First-principles data

Calculations on a neutral S vacancy in Ag2In2TeS3 (C2) with r2SCAN+rVV10 yield a vacancy-induced change in total magnetic moment of 0.00 Bohr magnetons.
With DFT (r2SCAN), we obtain for a neutral N-site vacancy in rhombohedral Zr3N2 (R-3m) a vacancy-induced change in total magnetic moment of 0.00 Bohr magnetons.
Calculations on a neutral N-site vacancy in rhombohedral CaHf4N5 (R-3m) with DFT (r2SCAN) yield a vacancy-induced change in total magnetic moment of 0.00 Bohr magnetons.
Calculations on a neutral O-site vacancy in hexagonal BaGeTeO6 (P-6c2) with hybrid DFT (HSE06) yield a vacancy-induced change in total magnetic moment of 0.00 Bohr magnetons.
Calculations on a neutral Zn vacancy in TlZn3GaO6 (R3m) with DFT (r2SCAN) yield a vacancy-induced change in total magnetic moment of 1.92 Bohr magnetons.
With DFT (r2SCAN), we obtain for a neutral Nb-site vacancy in monoclinic InNb3O9 (P21) a vacancy-induced change in total magnetic moment of 1 Bohr magnetons.
Calculations on a neutral O vacancy in YBCO-247 (Ba4Y2Cu7O15) with DFT (r2SCAN) yield a vacancy-induced change in total magnetic moment of 0.79 Bohr magnetons.
Calculations on a neutral O-site vacancy in rhombohedral ZnMn2WO6 (R3) with DFT (r2SCAN) yield a vacancy-induced change in total magnetic moment of 0.00 Bohr magnetons.
With r2SCAN+rVV10, we obtain for a neutral Se vacancy in Ba2SmInSe5 (Cmc21) (remark: 4f moments left out) a vacancy-induced change in total magnetic moment of 0.00 Bohr magnetons.
With DFT (r2SCAN), we obtain for a neutral Si vacancy in BaHfSi3O9 (P-6c2) a vacancy-induced change in total magnetic moment of 0.00 Bohr magnetons.
Calculations on a neutral O-site vacancy in tetragonal cadmium oxyorthosilicate (P4/nmm) with DFT (r2SCAN) yield a vacancy-induced change in total magnetic moment of 0.00 Bohr magnetons.
Calculations on a neutral Te-site vacancy in tetragonal Al2SiTe (I-42d) with DFT (r2SCAN) yield a vacancy-induced change in total magnetic moment of 0.00 Bohr magnetons.
Calculations on a neutral N-site vacancy in orthorhombic Mg2VN3 (Cmc21) with DFT (r2SCAN) yield a vacancy-induced change in total magnetic moment of 1 Bohr magnetons.
With r2SCAN+rVV10, we obtain for a neutral Zn-site vacancy in tetragonal Zn2GeSe4 (I-42m) a vacancy-induced change in total magnetic moment of 1.99 Bohr magnetons.
With DFT (r2SCAN), we obtain for a neutral Ga vacancy in Hf5Ga2C3 (R-3m) a vacancy-induced change in total magnetic moment of 0.00 Bohr magnetons.
With DFT (r2SCAN), we obtain for a neutral Ta-site vacancy in tetragonal TaVO4 (I41md) a vacancy-induced change in total magnetic moment of -5 Bohr magnetons.